Calculated properties

At the r2SCAN meta-GGA level, CsCl-type RuSi (Pm-3m) (biaxial ε_∥ = +3%, (110) plane) shows a lowest optical phonon at the zone centre (negative if imaginary) of 134.2 cm⁻¹.

According to DFT (PBEsol), MAB phase AlMo2B2 (remark: without LO-TO splitting) has a highest zone-center phonon of 769 cm-1.